Simulation summary

## MgGa2SiN4 in I-42m, (100) face, 6.8-Å-thick slab
HSE06 results
calculated VBM–CBM gap: 0.7 eV

## ordered Hf0.5Ti0.5Te2 in P2/m
HSE06+D3(BJ) results
calculated VBM–CBM gap: 0.0 eV